Simulation summary

## LaNbO₄ (space group P2₁/c, No. 14)
PBEsol results
lowest optical phonon at the zone centre (negative if imaginary): -170.7 cm⁻¹
mean electronic relative permittivity: 5.689
long-wavelength refractive index (mean over directions): 2.385
expt.: LaNbO4 (fergusonite, C2/c): refractive index 2.094 (single crystal, middle principal value)

## InCu (space group P63/mmc)
HSE06 results
calculated band gap: 0.00 eV

## Rb₂TeBr₆ (space group I4/m, No. 87)
PBEsol results
lowest optical phonon at the zone centre (negative if imaginary): 19.22 cm⁻¹

## Pd₂Tl₃ (space group P-3m1, No. 164), -2.4% (10-10) biaxial strain, out-of-plane dimension fixed
HSE06 results
remark: without LO-TO splitting
highest zone-center phonon frequency: 172 cm⁻¹